First-principles data

* gas-phase reaction Si(SiH3)Cl3 → SiCl3 + SiH3: PBE0-D3(BJ) Si-Si distance to the leaving ligand in the reactant 2.330 Å, Σ(Wiberg-Mayer bond orders) to the leaving ligand 0.91, relaxed force constant of the bond that breaks 175 N/m, q_Bader(LG), reactant (LG = leaving group) 0.51 e, electronic dissociation energy to unrelaxed fragments 321 kJ mol⁻¹
* a-SiO₂ with a surface OH coverage of 4.1 per nm², reaction O-[C4H12NSi]* + Ru(acac)3 → O-Ru(acac)2* + [C4H12NSi]acac (Ru(acac)3 = tris(acetylacetonato)ruthenium) at a full inhibitor layer of bis(dimethylamino)dimethylsilane (bound by SiMe2(NMe2)2 + H* → SiC4H12N* + C2H7N; 2.1 per nm²), less one molecule per cell,, surface cell area 1.45 nm²: r2SCAN+rVV10 (remark: one patch of a glass that a learned potential made; the reference layer relaxed to a lower form; the slab has a lower form) shorter forming-or-breaking Si-O distance at the TS 1.84 angstrom, longer of the two reacting Si-O distances at the TS 1.89 angstrom, shortest reacting Ru–O distance at the TS (of 3) 2.01 angstrom, longest of the 3 reacting Ru–O distances at the transition state 2.94 angstrom
* the aqueous cleavage of the Si-H bond of Si(SiH3)3-H (a cluster model of silicon) by water (helped by NH3), 3 further explicit waters, etchant at 1 mol/L, associative path: r2SCAN-D4/SMD//B3LYP-D4 (remark: this method missed its lab check) relative Gibbs energy of the pre-reactive complex (25 °C, separated reactants as zero) 29.1 kJ mol⁻¹, Gibbs free energy of the first transition state (Si-O bond formation and H transfer) relative to the separated reactants at 25 °C 75.9 kJ mol⁻¹, free energy of the adduct intermediate relative to the isolated reactants at 25 °C 65.6 kJ mol⁻¹, ΔG(TS2) vs. separated reactants (Si-H breaks, 2 H transfers, 25 °C) 88.4 kJ mol⁻¹, relative Gibbs energy of the post-reaction complex (25 °C, separated reactants as zero) -29.7 kJ mol⁻¹
* the gas-phase dissociative ionization e⁻ + SiOF → SiO⁺ + F + 2 e⁻: CCSD(T)//ωB97X-D3(BJ) (remark: not checked against measurements) minimum energy thermochemically required for the reaction at 0 K 15.10 eV
* benzene adsorbed on bare Ir(111), coverage 0.98 per nm², intact: rev-vdW-DF2 minimum C-Ir distance between adsorbate C and surface Ir 2.18 angstrom
* HfBr₄ in the solid state, molecular crystal, space group Pa-3, 8 formula units per primitive cell, hypothetical packing copied from the Ti analogue: rev-vdW-DF2 (remark: this method missed its lab check on differences between like compounds; probably too high, as the crystal has no thermal expansion or disorder; the real compound may be bridged, and far less volatile) ΔS_subl (T = 298 K, P = 1 bar) 161 J/(mol K)
* amorphous multicomponent oxide with In, Ga and Zn cations in a mole ratio of 2:1:2, In atom (neighbours O at 2.04, 2.07, 2.09, 2.13 and 2.39 Å; nearest metal Zn at 3.04 Å; 4.72 Å from the defect) at an O vacancy (charge +1; the missing O was bonded to 1 In and 2 Ga; nearest metals Ga at 1.6 Å, Ga at 2.0 Å, In at 2.5 Å, Zn at 3.4 Å and Zn at 3.5 Å): LAK on r2SCAN geometries (remark: not checked against measurements; a learned potential made the glass; the structure isn't a minimum in HSE06; it may ionize in a larger cell; the isotropic part lacks core polarization; this form is never the stable one in HSE06) isotropic hyperfine parameter a for In-115 32.3 MHz, principal value of A(¹¹⁵In) with the smallest magnitude 31.4 MHz, second-strongest principal hyperfine coupling to the indium-115 nucleus 31.6 MHz, ¹¹⁵In hyperfine interaction along the principal axis of strongest coupling 34.1 MHz
* monoclinic hafnium zirconium oxide (HfZrO₄) in Pc, pair made of a vacancy on the oxygen sublattice and a vacancy on the zirconium sublattice, polar orthorhombic phase, Hf and Zr in alternate (001) planes, charge -3, spin 1/2, on the O site with 1 Hf and 2 Zr at a mean 2.11 Å, about C1 symmetry, nucleus: Hf with 7 O at 2.03 to 2.28 Å, 3.5 Å from the atom with the most spin: HSE06 (remark: the isotropic part lacks core polarization) isotropic component of the ¹⁷⁷Hf hyperfine tensor 26.7 MHz, dipolar ¹⁷⁷Hf hyperfine coupling constant T (A∥ = a_iso + 2T) 0.73 MHz
* a-InGaZnO₄ cooled at a rate of 270 × 10¹² K/s, Zn atom (bonded to 4 O; 3.99 Å from the defect) at an O vacancy (charge 0; the missing O was bonded to 1 In and 2 Ga; nearest metals Ga at 1.4 Å, Ga at 1.5 Å, In at 2.3 Å, In at 3.3 Å and In at 3.7 Å): LAK on r2SCAN geometries (remark: such values missed their lab check; a learned potential made the glass; includes a lasting rearrangement of the glass) ⁶⁷Zn quadrupole coupling C_Q (eQV_zz/h) 34.0 MHz
* amorphous In-Ga-Zn oxide (In:Ga:Zn = 1:2:1), O atom (of a hydroxyl; neighbours Ga at 1.86 Å (which has 5 O), In at 2.14 Å (6 O), In at 2.61 Å (4 O); H at 1.006 Å; 1.01 Å from the defect) at interstitial H (charge -1; as a hydroxyl; nearest metals Ga at 2.3 Å, In at 2.4 Å, Ga at 2.6 Å, Zn at 2.6 Å and In at 2.6 Å): LAK on r2SCAN geometries (remark: such values missed their lab check; a learned potential made the glass; metals trap two of the electrons, and in HSE06 such forms are almost never as stable as charge +1; includes a lasting rearrangement of the glass) ¹⁷O quadrupole coupling constant (C_Q) 4.33 MHz, quadrupole asymmetry parameter η 0.81
* bare Cu(111) surface, reaction Hf(NMe2)4 → C8H23HfN4* + H* (by C-H scission; Hf(NMe2)4 = tetrakis(dimethylamido)hafnium) at a full inhibitor layer of butanethiol (bound by BuSH → C4H9S* + ½ H2; 6.1 per nm²), less one molecule per cell,, supercell area 1.48 nm², p_gas = 10 Pa: transition-state theory on rev-vdW-DF2//r2SCAN+rVV10 (remark: not checked against measurements; a higher saddle may lie on the way; a product has no bond to the surface, and might desorb; with estimated vibrations) log10(r_net / s⁻¹) per site at 150 °C, competing reactions neglected -35.3, log10(r_net / s⁻¹) per site at 250 °C, competing reactions neglected -29.6, log10(r_net / s⁻¹) per site at 350 °C, competing reactions neglected -25.7
* gas-phase reaction Si(CH3)3(OCH3) + cyclo[NHSiH2NHSiH2] → Si(CH3)3(NHSiH2NHSiH2OCH3), second reactant: a molecular model of a silazane ring of two Si; surface modeled: silicon nitride: ωB97M-V//ωB97X-D3(BJ) (remark: not checked against measurements; a structure keeps a stray imaginary mode) enthalpy barrier at 298 K with respect to the free reactants on the singlet potential energy surface 44.4 kJ mol⁻¹
* 2H-MoS2 in P63/mmc, Ta on Mo's site, 2H polytype, at the measured lattice, charge -1, atom: S with 2 Mo at 2.41 Å and 1 Ta at 2.44 Å, 2.4 Å from the defect: r2SCAN ΔSCF (remark: such values missed their lab check, which had only other elements) S 2p BE shift vs. pristine crystal -0.62 eV, initial-state term of ΔE_B(S 2p) (defective minus perfect crystal) -0.70 eV, final-state contribution to the S 2p core-level shift relative to the perfect crystal 0.08 eV
* SiH₃N(CH₃)₂ + CH₃OH → SiH₃OCH₃ + HN(CH₃)₂ (gas-phase protonolysis): ωB97M-V//ωB97X-D3(BJ) enthalpy of reaction at 298 K -40.8 kJ mol⁻¹, Gibbs free energy of reaction at 100 °C and 1 bar -41.7 kJ mol⁻¹, Gibbs free energy of reaction at 200 °C and 1 bar -41.7 kJ mol⁻¹, Gibbs free energy of reaction at 300 °C and 1 bar -41.6 kJ mol⁻¹, Gibbs free energy of reaction at 400 °C and 1 bar -41.5 kJ mol⁻¹
* the aqueous cleavage of the Si-Ge bond of Si(OSiH3)(GeH3)2-GeH3 (a cluster model of SiGe under its native oxide) by F⁻, 3 further explicit waters, etchant at 1 mol/L, associative path: ωB97M-V/C-PCM//B3LYP-D4 (remark: this method missed its lab check; the change with temperature is unreliable; ωB97M-V's barriers for Ge and SiGe are far above those from measured etch rates) decadic logarithm of the Eyring–Polanyi rate per bond in s⁻¹ at 80 °C with etchant at 1 mol dm⁻³ 2.5
* Al₂SiO₅ in the amorphous state, one H2 molecule, diffusion bottleneck of a single cell, in an Al3Si3O6 ring, centered 1.74 Å from the closest atom of the guest-free glass, closest contact d(H–O) = 2.06 Å: rev-vdW-DF2 on r2SCAN+rVV10 geometries (remark: not checked against measurements; a learned potential made the glass) energy barrier for permeation from the gas phase to the highest saddle point on the most favourable path through the glass 0.89 eV, activation energy for diffusion, from the most stable site to the top of the easiest path through the glass 0.91 eV